Calculated properties

Ti<sub>5</sub>Si<sub>3</sub>(0001) [P6<sub>3</sub>/mcm] grown on YOF(0001) [R-3m] by r²SCAN+rVV10 → shortest distance across the interface 2.02 Å, interface dipole 0.68 eV
ZnSnAs<sub>2</sub>(100) [I-42d] grown on InAs(100) [F-43m], coincidence cell 3 by r²SCAN+rVV10 → minimum film–substrate interatomic distance 2.45 Å
ZnO(000-1) covered by NbAl<sub>3</sub> by r²SCAN with HSE06 band edges (remark: this method failed its lab check) → n-type barrier height -0.04 eV, p-type barrier height 2.53 eV
Hf<sub>5</sub>Si<sub>3</sub>(10-10) [P6<sub>3</sub>/mcm] grown on ZnSe(110) [F-43m] by r²SCAN+rVV10 (remark: this method failed a lab check: work of separation) → work of separation 2.14 J m⁻²
BeTe(110) [F-43m] grown on CuBr(110) [F-43m] by r²SCAN+rVV10 → work of separation 0.79 J m⁻², minimum film–substrate interatomic distance 2.31 Å, interface dipole 0.17 eV
AlGaN<sub>2</sub>(000-1) covered by LaPd<sub>5</sub> by r2SCAN meta-GGA → specific interfacial energy 1.44 J m⁻²
H-terminated diamond(100) covered by NbB<sub>2</sub> by r²SCAN with HSE06 band edges (remark: this method failed its lab check) → n-type barrier height 4.92 eV, p-type barrier height 0.38 eV
NiAs(10-10) [P6<sub>3</sub>/mmc] grown on W(110) [Pm-3n] by r²SCAN+rVV10 → work of separation 4.34 J m⁻², shortest distance across the interface 2.44 Å, junction contact potential 0.86 eV
amorphous Hf0.8Mg0.2O1.1N0.47 on 4H-SiC by r²SCAN with hybrid band edges (remark: a learned potential made the glass; this method failed a lab check: barrier for electrons) → conduction band offset (Hf<sub>0.8</sub>Mg<sub>0.2</sub>O<sub>1.1</sub>N<sub>0.47</sub> relative to 4H-SiC) 0.285 eV
amorphous Zr<sub>0.9</sub>Y<sub>0.1</sub>O<sub>1.95</sub>/Si by dielectric-dependent PBE0 (remark: a learned potential made the glass; this method failed its lab check) → calculated forbidden gap width of the dielectric 5.485 eV
crystalline Ta<sub>3</sub>AlN<sub>4</sub> on an amorphous Al<sub>2</sub>O<sub>3</sub> substrate, with 7 O/nm² at the interface by r²SCAN with HSE06 band edges (remark: a learned potential made the glass; doubtful) → p-type barrier height 3.467 eV
Zn(0001) [P6<sub>3</sub>/mmc] grown on Hf<sub>5</sub>Te<sub>4</sub>(110) [I4/m] by r²SCAN+rVV10 → work of separation 0.96 J m⁻², shortest distance across the interface 2.85 Å, junction contact potential 0.76 eV
Fm-3m LiCl(100) on Pm-3m KMgF3(100) by r²SCAN+rVV10 with HSE06 band edges → barrier height for holes going from LiCl to KMgF<sub>3</sub> 2.03 eV, barrier height for electrons going from KMgF<sub>3</sub> to LiCl 0.13 eV
Ni(111) on LaAlO3(10−10) (rhombohedral perovskite structure) by r²SCAN+rVV10 → equilibrium interface separation d<sub>eq</sub> 1.29 Å
CdTe(001) covered by Zr by r²SCAN with HSE06 band edges (remark: this method failed a lab check: a barrier's change between two contacts on one III–V crystal; this method failed a lab check: a barrier's change between two nitrides or other such compounds on Si or Ge) → n-type barrier height 0.45 eV, p-type barrier height 0.79 eV
LaNi5 on ZnO(0001) by r²SCAN with HSE06 band edges (remark: this method failed its lab check) → n-type barrier height -1.12 eV, p-type barrier height 3.62 eV
RuS<sub>2</sub>(100) [Pa-3]/BiOBr(001) [P4/nmm] interface by r²SCAN+rVV10 with HSE06 band edges → barrier height for holes going from RuS<sub>2</sub> to BiOBr 1.96 eV
ZrPtGe(100) [Pnma] grown on HfO<sub>2</sub>(001) [P4<sub>2</sub>/nmc] by r²SCAN+rVV10 → shortest distance across the interface 2.12 Å, interface dipole -0.38 eV
LaCuO<sub>3</sub>(10-14) [R-3c] grown on Co<sub>2</sub>MnAl(110) [Fm-3m] by r²SCAN+rVV10 → work of separation 3.97 J m⁻², shortest distance across the interface 1.85 Å, junction contact potential 0.84 eV
CaF<sub>2</sub>(110) [Fm-3m]/ZnS(110) [F-43m] interface by r²SCAN+rVV10 with HSE06 band edges → barrier height for holes going from CaF<sub>2</sub> to ZnS -4.32 eV, barrier height for electrons going from ZnS to CaF<sub>2</sub> 1.77 eV
InAlP<sub>2</sub>(001) covered by NbRh by r²SCAN with HSE06 band edges (remark: this method failed its lab check) → n-type barrier height 1.01 eV, p-type barrier height 1.22 eV
Sb<sub>2</sub>Se<sub>3</sub>(100) [Pnma]/Ga<sub>2</sub>AsP(100) [P-4m2] [zincblende (110)] interface by r²SCAN+rVV10 with HSE06 band edges → barrier height for holes going from Sb<sub>2</sub>Se<sub>3</sub> to Ga<sub>2</sub>AsP -0.71 eV, barrier height for electrons going from Ga<sub>2</sub>AsP to Sb<sub>2</sub>Se<sub>3</sub> -1.13 eV
amorphous Mg<sub>0.7</sub>Al<sub>0.3</sub>O<sub>1.15</sub>/Ge by r²SCAN with hybrid band edges (remark: a learned potential made the glass; this method failed its lab check) → conduction band offset (Mg<sub>0.7</sub>Al<sub>0.3</sub>O<sub>1.15</sub> relative to Ge) 2.247 eV, valence band offset (barrier for holes) 3.283 eV
La<sub>2</sub>Si<sub>2</sub>O<sub>7</sub>(011) [P2<sub>1</sub>/c] grown on Si(110) [Fd-3m] by r²SCAN+rVV10 → work of separation 0.98 J m⁻², shortest distance across the interface 1.71 Å, interface dipole -3.02 eV
TaRu(101) [P4/mmm] grown on Ge(100) [Fd-3m] by r²SCAN+rVV10 (remark: this method failed a lab check: work of separation) → work of separation 2.70 J m⁻²
Ti(10-10) contact to 1L TiS<sub>3</sub> by r²SCAN+rVV10 (remark: the sheet didn't stay whole) → W<sub>ad</sub> (unrelaxed) 8.521 J m⁻², interfacial separation d<sub>int</sub> 1.152 Å, contact work function 4.027 eV, vacuum level shift on adding the 2D layer 0.764 eV
ScN(100) [Fm-3m] grown on MgS(100) [Fm-3m] by r²SCAN+rVV10 → work of separation 0.56 J m⁻², shortest distance across the interface 2.18 Å, interface dipole -0.62 eV
Ti(11-20) contact to 1L HfSe<sub>2</sub> by r²SCAN+rVV10 with HSE06 band edges (remark: the sheet didn't stay whole; this method failed a lab check: a barrier's change between two contacts, against spectra) → n-type barrier height 0.391 eV, p-type barrier height 0.745 eV
Si(100) covered by PtSi by r²SCAN with HSE06 band edges (remark: this method failed its lab check) → n-type barrier height 0.83 eV, p-type barrier height 0.29 eV [measured: PtSi on Si: Schottky barrier for electrons = 0.85 eV (typical value, lightly doped n-type), Schottky barrier for holes = 0.22 eV (p-type Si, infrared detector diode)]
CdSnAs<sub>2</sub>(100) [I-42d]/ZnTe(100) [F-43m] interface, coincidence cell 2 by r²SCAN+rVV10 with HSE06 band edges (remark: not checked against measurements) → barrier height for holes going from CdSnAs<sub>2</sub> to ZnTe 0.53 eV, barrier height for electrons going from ZnTe to CdSnAs<sub>2</sub> -1.32 eV
InP(100) covered by Y<sub>5</sub>Sn<sub>3</sub> by r²SCAN with HSE06 band edges (remark: this method failed its lab check) → n-type barrier height 0.17 eV, p-type barrier height 1.17 eV
Ir<sub>3</sub>Be on an amorphous HfO<sub>2</sub> substrate by r²SCAN with HSE06 band edges (remark: a learned potential made the glass; doubtful) → p-type barrier height 3.403 eV